{"compound": "Cu4GaAl", "space_group": "C2/m", "method": "DFT-r2SCAN", "shear modulus [GPa]": 44.0, "Young's modulus [GPa]": 120, "Poisson ratio": 0.36, "density [g/cm³]": 7.84, "hydrostatic bulk modulus [GPa]": 144, "universal anisotropy index": 9.5}